MgZnO$_{2}$ (Pmc21) with 12.5% of the Mg sites occupied by Sb (2.6×10²¹ cm⁻³), ordered alloy, periodic array of neutral dopants, at the undoped r2SCAN lattice, site symmetry m, no spin-orbit coupling by r2SCAN (remark: not checked against measurements; the host is distorted throughout the cell; another form is close in energy, and other methods may prefer it) → energy shift on doping of the lowest component of the split valence band maximum in the minority-spin channel -0.237 eV, host VBM character of the lowest VBM-derived minority-spin level 15 %, shift of the second-lowest minority-spin VBM-derived level upon doping 0.024 eV, spectral weight of the second-lowest VBM-derived level (minority spin) 63 %
crystalline germanium (Fd-3m) doped to 1.4×10²¹ cm⁻³ with substitutional oxygen (3.12 atomic percent), periodic array of neutral dopants, at the undoped r2SCAN lattice, site symmetry mm2, no spin-orbit coupling, conduction band edge taken at L by TASK on r²SCAN geometries (remark: not checked against measurements; the host is distorted throughout the cell; another form is close in energy, and other methods may prefer it; its carriers are neither clearly free nor bound; the valence band edge is ill-defined) → shift of the lowest VBM sublevel (doped − undoped) -0.525 eV, share of the valence-band-edge spectral weight in the lowest split level 12 %, energy shift upon doping of the second-lowest component of the split valence band maximum -0.404 eV, spectral weight of the second-lowest VBM-derived level 25 %, third-lowest valence band edge sublevel shift on doping 0.029 eV, spectral weight of the third-lowest VBM-derived level 24 %
2H-MoS2 (P63/mmc) with Hf on 4.17% of the Mo sites (7.7×10²⁰ cm⁻³), bulk layered crystal, periodic array of neutral dopants, at the undoped r2SCAN+rVV10 lattice, no spin-orbit coupling by LAK on r²SCAN+rVV10 geometries (remark: not checked against measurements; its carriers just fill a band of the ordered array, and might be free in a random alloy) → shift of the lowest VBM sublevel (doped − undoped) -0.679 eV, share of the valence-band-edge spectral weight in the lowest split level 10 %, energy shift upon doping of the second-lowest component of the split valence band maximum 0.125 eV, spectral weight of the second-lowest VBM-derived level 87 %
MgZnO$_{2}$ (Pmc2₁) with Hf replacing 3.12% of the Mg atoms, a dopant density of 6.6×10²⁰ cm⁻³, ordered alloy, periodic array of neutral dopants, at the undoped r2SCAN lattice, no spin-orbit coupling by r2SCAN (remark: not checked against measurements) → shift of the lowest VBM sublevel (doped − undoped) -0.055 eV, share of the valence-band-edge spectral weight in the lowest split level 27 %, energy shift upon doping of the second-lowest component of the split valence band maximum 0.030 eV, spectral weight of the second-lowest VBM-derived level 57 %
2H-MoTe$_{2}$:N (P63/mmc, 6.25% Te-site substitution, [N] = 1.6×10²¹ cm⁻³), bulk layered crystal, periodic array of neutral dopants, at the undoped r2SCAN+rVV10 lattice, no spin-orbit coupling by r²SCAN on r²SCAN+rVV10 geometries (remark: not checked against measurements) → shift of the lowest VBM sublevel (doped − undoped) -0.307 eV, share of the valence-band-edge spectral weight in the lowest split level 63 %, energy shift upon doping of the second-lowest component of the split valence band maximum 1.235 eV, spectral weight of the second-lowest VBM-derived level 11 %, third-lowest valence band edge sublevel shift on doping 1.577 eV, spectral weight of the third-lowest VBM-derived level 12 %
InAlP$_{2}$ in the P-4m2 structure with 12.5% C occupancy of the In sublattice (1.4×10²¹ cm⁻³), ordered alloy, periodic array of neutral dopants, at the undoped r2SCAN lattice, site symmetry m, no spin-orbit coupling by r2SCAN (remark: not checked against measurements; another form is close in energy, and other methods may prefer it) → energy shift on doping of the lowest component of the split valence band maximum in the minority-spin channel -0.174 eV, host VBM character of the lowest VBM-derived minority-spin level 13 %, shift of the second-lowest minority-spin VBM-derived level upon doping -0.019 eV, spectral weight of the second-lowest VBM-derived level (minority spin) 40 %, doping-induced energy shift of the third-lowest VBM-derived level, minority spin 0.316 eV, spectral weight of the 3rd-lowest sublevel of the split valence band maximum, minority-spin channel 23 %
In$_{2}$O$_{3}$ (cubic, Ia-3) with 6.25% P occupancy of the In sublattice (1.9×10²¹ cm⁻³), periodic array of neutral dopants, site beside 6 O, at the undoped r2SCAN lattice, site symmetry 2, no spin-orbit coupling by HSE06 on r²SCAN geometries (remark: not checked against measurements; the host is distorted throughout the cell; its carriers just fill a band of the ordered array, and might be free in a random alloy) → shift of the lowest VBM sublevel (doped − undoped) -0.410 eV, share of the valence-band-edge spectral weight in the lowest split level 23 %, energy shift upon doping of the second-lowest component of the split valence band maximum -0.186 eV, spectral weight of the second-lowest VBM-derived level 9 %, third-lowest valence band edge sublevel shift on doping -0.058 eV, spectral weight of the third-lowest VBM-derived level 18 %
InAlP$_{2}$ (P-4m2) with 1.56% of the P sites occupied by Si (3.4×10²⁰ cm⁻³), ordered alloy, periodic array of neutral dopants, at the undoped r2SCAN lattice, no spin-orbit coupling by TASK on r²SCAN geometries (remark: not checked against measurements) → energy shift on doping of the lowest component of the split valence band maximum in the minority-spin channel -0.281 eV, host VBM character of the lowest VBM-derived minority-spin level 8 %, shift of the second-lowest minority-spin VBM-derived level upon doping -0.092 eV, spectral weight of the second-lowest VBM-derived level (minority spin) 36 %, doping-induced energy shift of the third-lowest VBM-derived level, minority spin 0.098 eV, spectral weight of the 3rd-lowest sublevel of the split valence band maximum, minority-spin channel 42 %
InP (F-43m) with Sn replacing 3.12% of the P atoms (6.1×10²⁰ cm⁻³), periodic array of neutral dopants, at the undoped r2SCAN+rVV10 lattice, no spin-orbit coupling by r2SCAN (remark: not checked against measurements; its carriers are neither clearly free nor bound; the valence band edge is ill-defined) → energy shift on doping of the lowest component of the split valence band maximum in the minority-spin channel -0.352 eV, host VBM character of the lowest VBM-derived minority-spin level 34 %, shift of the second-lowest minority-spin VBM-derived level upon doping 0.307 eV, spectral weight of the second-lowest VBM-derived level (minority spin) 64 %
Mg-substituted cubic BN (F-43m) ([Mg] = 2.7×10²¹ cm⁻³, 3.12% of B sites), periodic array of neutral dopants, at the undoped r2SCAN lattice, no spin-orbit coupling by TASK on r²SCAN geometries (remark: not checked against measurements; its carriers are neither clearly free nor bound; the valence band edge is ill-defined) → energy shift on doping of the lowest component of the split valence band maximum in the minority-spin channel -0.685 eV, host VBM character of the lowest VBM-derived minority-spin level 24 %, shift of the second-lowest minority-spin VBM-derived level upon doping 0.328 eV, spectral weight of the second-lowest VBM-derived level (minority spin) 73 %
Zn$_{2}$SnO$_{4}$ (P$_{4122}$), with 12.5% of Zn replaced by Al (3.1 × 10^21 cm^-3), periodic array of neutral dopants, site beside 6 O, at the undoped r2SCAN lattice, no spin-orbit coupling by HSE06 on r²SCAN geometries (remark: not checked against measurements; the valence band edge is ill-defined) → shift of the lowest VBM sublevel (doped − undoped) -1.509 eV, share of the valence-band-edge spectral weight in the lowest split level 10 %, energy shift upon doping of the second-lowest component of the split valence band maximum -0.087 eV, spectral weight of the second-lowest VBM-derived level 49 %, third-lowest valence band edge sublevel shift on doping 0.079 eV, spectral weight of the third-lowest VBM-derived level 24 %
diamond-structure Ge (Fd-3m) in which Mn replaces 1.56% of the atoms (N_Mn = 6.8×10²⁰ cm⁻³), periodic array of neutral dopants, at the undoped r2SCAN lattice, no spin-orbit coupling, conduction band edge taken at L by HSE06 on r²SCAN geometries (remark: not checked against measurements; its carriers are neither clearly free nor bound; the valence band edge is ill-defined) → shift of the lowest majority-spin VBM-derived level upon doping -0.524 eV, spectral weight of the lowest level of the split valence band edge (majority spin) 33 %, shift of the second-lowest majority-spin VBM-derived level upon doping 0.537 eV, majority-spin spectral weight of the second-lowest level of the split valence band edge 65 %